A neutral Sn vacancy (next to 2 Sn) in Sr$_3$AuSn$_3$ (P-1, triclinic) (28-atom cell) was studied in DFT (r2SCAN), where its density of states within about 0.4 eV of the Fermi energy equals 0.357 states/eV per atom.

Within hybrid DFT (HSE06), Ti$_4$NiAl$_7$ (Immm, orthorhombic) is found to have a density of states within about 0.4 eV of the Fermi energy of 0.359 states/eV per atom.

TaNb$_2$Ir (P4$_2$/mmc, tetragonal) was studied in DFT (r2SCAN), where its density of states within about 0.4 eV of the Fermi energy equals 0.630 states/eV per atom.

TiAl$_5$ (Cmmm, orthorhombic) was studied in hybrid DFT (HSE06), where its density of states within about 0.4 eV of the Fermi energy equals 0.488 states/eV per atom.

Within DFT (r2SCAN), a neutral Pd vacancy (site 3 of 3) in Pd$_3$NiGe$_4$ (Pm, monoclinic) (32-atom cell) is found to have a density of states within about 0.4 eV of the Fermi energy of 0.298 states/eV per atom.

A Br substitutional on Te in Sc$_3$PTe (P2$_1$/m, monoclinic) (1 in 6) was studied in r2SCAN+SOC, where its density of states within about 0.4 eV of the Fermi energy equals 0.753 states/eV per atom.

A neutral Ti vacancy (14-fold site) in Ti$_3$Co (Cmcm, orthorhombic) (24-atom cell) was studied in hybrid DFT (HSE06), where its density of states within about 0.4 eV of the Fermi energy equals 0.803 states/eV per atom.

Pd$_3$Au$_4$AgSn$_8$ (P-3m1, trigonal) was studied in SOGGA, where its density of states within about 0.4 eV of the Fermi energy equals 0.377 states/eV per atom.

A neutral Se vacancy (site 3 of 7) in Sn$_2$Pt$_3$S$_3$Se$_7$ (P3m1, trigonal) (45-atom cell) was studied in HSE12s, where its density of states within about 0.4 eV of the Fermi energy equals 0.067 states/eV per atom.

Within DFT (r2SCAN), a neutral Ru vacancy in YRuIrSi$_2$ (I-4m2, tetragonal) (25-atom cell) is found to have a density of states within about 0.4 eV of the Fermi energy of 0.376 states/eV per atom.

Ag$_{23}$AuSn$_8$ (P4/mmm, tetragonal) was studied in DFT-PBEsol (remark: doubtful), where its density of states within about 0.4 eV of the Fermi energy equals 0.287 states/eV per atom.

Within optB88-vdW, a neutral Al vacancy (site 5 of 5) in Mo$_2$NiAl$_9$ (P1, triclinic) (36-atom cell) (remark: doubtful: the average over energy may be far from the value at the Fermi level itself, and can even change the other way) is found to have a density of states within about 0.4 eV of the Fermi energy of 0.557 states/eV per atom.

Within rMS-RPBEl, TaMo$_3$Se$_6$Te$_2$ (P-6m2, hexagonal) is found to have a density of states within about 0.4 eV of the Fermi energy of 0.261 states/eV per atom.

Within DFT (LDA), O substituting for P (site 2 of 6) in GaB5P6 (P3m1) (16.7% O) is found to have a density of states within about 0.4 eV of the Fermi energy of 0.134 states/eV per atom.

Within rev-vdW-DF2, Y$_6$In$_2$O (Fm-3m, cubic) is found to have a density of states within about 0.4 eV of the Fermi energy of 0.900 states/eV per atom.

Within GFN1-xTB (tight binding), a neutral Se vacancy (site 3 of 4) in TaW3Se8 (Pmm2) (24-atom cell) is found to have a density of states within about 0.4 eV of the Fermi energy of 0.130 states/eV per atom.

Within DFT (r2SCAN), ordered CaPtSi$_{0.5}$Ge$_{0.5}$ (P2$_1$, monoclinic) is found to have a density of states within about 0.4 eV of the Fermi energy of 0.261 states/eV per atom, an arithmetic mean of the Voigt and Reuss shear moduli of 17.64 GPa, an E$_{Hill}$ of 49.56 GPa, a mixing energy relative to CaPtSi and CaPtGe in the P213 structure of -3.927 meV/atom, a Poisson's ratio (Voigt–Reuss–Hill average) of 0.405 and a polycrystalline longitudinal elastic wave velocity v$_l$ of 3.905 km/s.

Within rVV10, a neutral Zr vacancy (site 3 of 3) in ordered Zr$_{0.75}$Ti$_{0.25}$Se$_{0.25}$Te$_{1.75}$ (P3m1, trigonal) (36-atom cell) is found to have a density of states within about 0.4 eV of the Fermi energy of 0.555 states/eV per atom.

Within r2SCAN+SOC, a Ge substitutional on Al in LaAg$_6$Al$_2$ (P4/mmm, tetragonal) (1 in 8) is found to have a density of states within about 0.4 eV of the Fermi energy of 0.388 states/eV per atom.

A Pb substitutional on Zr (site 2 of 2) in Zr$_3$SiO (Cmcm, orthorhombic) (8.33% Pb) was studied in DFT (r2SCAN), where its density of states within about 0.4 eV of the Fermi energy equals 0.472 states/eV per atom.

Within WC, Au substituting for Pt in BaPtN (P42/mmc) (1 in 8) is found to have a density of states within about 0.4 eV of the Fermi energy of 0.343 states/eV per atom.

Within r2SCAN+SOC, V substituting for Cr (site 2 of 4) in Ta3WCr8 (P3m1) (1 in 24) is found to have a density of states within about 0.4 eV of the Fermi energy of 0.981 states/eV per atom.

A neutral Al vacancy in ScInAl (P-6m2, hexagonal) (36-atom cell) was studied in TM, where its density of states within about 0.4 eV of the Fermi energy equals 0.481 states/eV per atom.

Within vdW-DF-cx, La$_2$ZrPd$_9$ (P4/mmm, tetragonal) is found to have a density of states within about 0.4 eV of the Fermi energy of 0.220 states/eV per atom.

Within DFT (r2SCAN), Sc$_5$Pd$_2$As (Fmmm, orthorhombic) is found to have a density of states within about 0.4 eV of the Fermi energy of 0.815 states/eV per atom.

A neutral H interstitial defect in Rh$_3$Zn (P6$_3$/mmc, hexagonal) (24-atom cell) was studied in DFT (r2SCAN), where its density of states within about 0.4 eV of the Fermi energy equals 1.062 states/eV per atom.

Within vdW-DF, a P substitutional on C (next to 3 Ta and 3 Ti) in TaTi$_2$C$_3$ (P-3m1, trigonal) (1 in 12) is found to have a density of states within about 0.4 eV of the Fermi energy of 0.268 states/eV per atom.

Within TPSS, a Te substitutional on P in MgNiP (P6$_3$/mmc, hexagonal) (1 in 8) is found to have a density of states within about 0.4 eV of the Fermi energy of 0.448 states/eV per atom.

A neutral Pt vacancy (site 1 of 4) in Ti$_2$Pt$_9$Ge (P4/mmm, tetragonal) (24-atom cell) was studied in DFT (r2SCAN) (remark: doubtful: the average over energy may be far from the value at the Fermi level itself, and can even change the other way), where its density of states within about 0.4 eV of the Fermi energy equals 0.472 states/eV per atom.

Sc$_3$SeS$_2$ (C2/m, monoclinic) was studied in DFT (r2SCAN), where its density of states within about 0.4 eV of the Fermi energy equals 0.548 states/eV per atom.

Within HSE12, a Cl substitutional on C in Ni$_6$In$_2$C (P4/mmm, tetragonal) (1 in 4) is found to have a density of states within about 0.4 eV of the Fermi energy of 0.381 states/eV per atom.

Within vdW-DF3-opt2, Nb$_3$B$_2$ (P4/mbm, tetragonal) is found to have a density of states within about 0.4 eV of the Fermi energy of 0.330 states/eV per atom.